| Crystal | Case | Method | Remark | Shortest bond from adsorbate Cl to surface Si [Å] |
|---|---|---|---|---|
| adsorbed Cl atom on the Si-terminated CoSi₂(111) surface precovered with 5.4 CH₃/nm² | in-plane cell area 1.12 nm² | rev-vdW-DF2 | the surface itself rearranges; the layer rearranges into a lower form than its reference | 2.14 |